Simulation summary

[optB88-vdW] NbMo15 (space group No. 221), neutral Nb-on-Mo antisite (site 4 of 4), 32-atom host supercell, Nb-rich regime (remark: doubtful: it includes the strain energy of another functional's geometry): formation energy E_f = -0.3 eV
[HSE06] HfPd2In (space group No. 123), neutral missing Pd atom, 32-atom supercell, referenced to the pure elements (remark: doubtful: it includes the strain energy of another functional's geometry): formation energy E_f = 2.1 eV
[HSE06] CaSn4Se5 (space group No. 71), neutral missing Se atom (site 1 of 3), 30-atom supercell, referenced to the pure elements (remark: doubtful: it includes the strain energy of another functional's geometry): formation energy E_f = 3.0 eV
[MS-B86bl] Mg2YPd4Zn (space group No. 166), neutral missing Zn atom, 32-atom supercell, referenced to the pure elements (remark: doubtful: it includes the strain energy of another functional's geometry): formation energy E_f = 2.1 eV
[PBEsol] Hf6NbC4N3 (space group No. 8), neutral missing C atom (site 3 of 4), 42-atom supercell, referenced to the pure elements: formation energy E_f = 1.2 eV
[PBEsol] CrFeNi6 (space group No. 123), neutral Ni-on-Fe antisite, 32-atom supercell, referenced to the pure elements: formation energy E_f = 0.3 eV
[optB86b-vdW] Ti3TaC2N2 (space group R-3m), neutral H interstitial, 32-atom cell, from the pure elements (remark: doubtful: it includes the strain energy of another functional's geometry): formation energy E_f = 1.7 eV
[r2SCAN] Ge2Si3C2 (space group No. 8), neutral missing C atom (site 2 of 4), 42-atom supercell, referenced to the pure elements: formation energy E_f = -0.2 eV
[HSE06] SnTeS4, neutral missing Te atom in a sheet, 36-atom supercell, referenced to the pure elements (remark: doubtful: it includes the strain energy of another functional's geometry): formation energy E_f = 3.0 eV
[optB88-vdW] silver antimony ditelluride (space group No. 164), neutral missing Te atom (next to 6 Sb), 36-atom supercell, referenced to the pure elements (remark: doubtful: it includes the strain energy of another functional's geometry): formation energy E_f = -0.1 eV
[r2SCAN+D3(BJ)] potassium dioxodithiomolybdate (space group No. 15), neutral interstitial Mo, 28-atom supercell, referenced to the pure elements: formation energy E_f = 3.3 eV
[r2SCAN] In3GaAs4 (space group No. 25), neutral interstitial Ga, 32-atom supercell, referenced to the pure elements: formation energy E_f = 2.6 eV
[PET-OMat-S+D3(BJ) (machine-learned potential)] Mg2Zn5Te7 (space group No. 44), neutral Mg-on-Te antisite (site 4 of 4), 28-atom supercell, referenced to the pure elements: formation energy E_f = 3.1 eV
[PET-OMat-S (machine-learned potential)] RuPtNi2Si8 (space group No. 2), neutral Ni-on-Si antisite (next to 3 Ni, 1 Ru and 6 Si), 36-atom supercell, referenced to the pure elements: formation energy E_f = -0.2 eV
[SCAN] Co2PdAl3 (space group No. 123), neutral missing Pd atom, 24-atom supercell, referenced to the pure elements (remark: doubtful: it includes the strain energy of another functional's geometry): formation energy E_f = 2.0 eV
[r2SCAN] WGa4 (space group No. 229), neutral missing W atom, 40-atom host supercell, W-rich regime: formation energy E_f = 4.5 eV
[OFR2] La2Pt4AlGe3 (space group P-4m2), neutral Pt vacancy (site 3 of 3), 30-atom cell, from the pure elements (remark: doubtful: it includes the strain energy of another functional's geometry): formation energy E_f = 2.9 eV
[HSE06] Au2Cu2SnSb (space group No. 107), neutral missing Au atom (next to 1 Au, 4 Cu, 4 Sb and 1 Sn), 30-atom supercell, referenced to the pure elements (remark: doubtful: it includes the strain energy of another functional's geometry): formation energy E_f = 0.6 eV
[PET-OMat-S (machine-learned potential)] LiZn2GaO4 (space group I-42m), neutral Zn vacancy, 32-atom cell, from the pure elements: formation energy E_f = 5.6 eV
[PBEsol] FeCoNiB3 (space group No. 8), neutral missing Ni atom (site 1 of 2), 36-atom supercell, referenced to the pure elements: formation energy E_f = 2.0 eV
[SCAN+rVV10] Ti5TaC5 (space group No. 2), neutral Ta-on-Ti antisite (site 2 of 3), 33-atom supercell, referenced to the pure elements (remark: doubtful: it includes the strain energy of another functional's geometry): formation energy E_f = 0.5 eV
[PBEsol] Sn2GeSi (space group No. 6), neutral missing Sn atom (site 3 of 6), 24-atom supercell, referenced to the pure elements: formation energy E_f = 1.6 eV
[PET-OMat-S (machine-learned potential)] Ta2Mo2S3Se5 (space group P3m1), neutral S-on-Mo antisite (site 1 of 2), 36-atom cell, from the pure elements (remark: doubtful: it includes the strain energy of another functional's geometry): formation energy E_f = 5.3 eV
[MACE-MPA-0+D3(BJ) (machine-learned potential)] Ga3AlSb4 (space group Amm2), neutral Al vacancy, 32-atom cell, from the pure elements: formation energy E_f = 1.4 eV